{"compound": "pristine InAs(110)", "system": "surface In atom (bonded to 3 As, and to O of the adsorbate; 0.2 Å below the adsorbate-free surface's top heavy atom) beside the adsorbed product of the step H2O → OH* + H* (H2O dissociates at a bond to H), surface coverage 0.64 nm⁻²", "method": "HSE06 ΔSCF on r²SCAN+rVV10 geometries", "remark": "its lab check passed, but had no case like this; the product may have lower forms", "In 3d5/2 core-level shift with respect to the substrate line [eV]": -0.26}
{"compound": "hydroxylated bixbyite In2O3(111), with 3.4 bridging OH per nm²", "system": "surface In atom (bonded to 5 O, and to O of the adsorbate; 1.3 Å below the adsorbate-free surface's top heavy atom; one of 3 alike) beside the adsorbed product of the step OH* + H2O2 → OOH* + H2O, coverage 0.56 per nm²", "method": "PBEsol ΔSCF on r²SCAN+rVV10 geometries", "remark": "the product may have lower forms", "In 3d5/2 core-level shift with respect to the substrate line [eV]": 0.40}